Simulation summary

formula, system, theory, remark, net Ru loading per cycle at T = 100 °C [atoms/nm²], net Ru loading per cycle at T = 200 °C [atoms/nm²]
"AB-type thermal ALD of Ru on Ru(101̄1) (A = Ru(C₆H₆)(chd), B = H₂O)", "doses: 10 Pa for 2 s then 100 Pa for 10 s, with 5 s purges, chd: 1,3-cyclohexadiene", a mean-field microkinetic model on rev-vdW-DF2 (worse than guessing on published processes), "this model missed its lab check; the model has no sink for the precursor's carbon, so any that stays limits growth; no growth of Ru, with solid C favoured; that may be false, as this functional puts deposition too far uphill", 0.013, 0.00